Computed values

According to rVV10, Nb₂ZrTe₆ (C2/m, #12) has a cell volume per atom of 28.6 Å³/atom.
At the r²SCAN level, SnLiRbBrCl₅ (P1, #1) shows a cell volume per atom of 30.6 Å³/atom.
At the PBEsol level, PtLuLiGe (F-43m, #216) shows a cell volume per atom of 16.1 Å³/atom.
According to PBEsol, AlGa₄AsSb₄ (Cm, #8) has a cell volume per atom of 27.4 Å³/atom.